Calculated properties

## monoclinic Bi6 Ca3 Hf1 Zr2 in No. 12
r2SCAN+SOC results
remark: doubtful: it includes the strain energy of another functional's geometry
formation energy referenced to the R-3m phases of CaZrBi₂ and CaHfBi₂: -0.185 meV atom⁻¹

## Ca3Hf2ZrBi6 in C2/m
r2SCAN+SOC results
remark: doubtful: it includes the strain energy of another functional's geometry
formation energy referenced to the R-3m phases of CaZrBi₂ and CaHfBi₂: -0.184 meV atom⁻¹